Formula  Theory  Remark  Hole barrier from RbHoO₂ into GeO₂ [eV]  Electron barrier from GeO₂ into RbHoO₂ [eV]
rhombohedral RbHoO₂(101̄4)/tetragonal GeO₂(110)  r2SCAN+rVV10 with HSE06 band edges  4f levels left out  1.06  2.38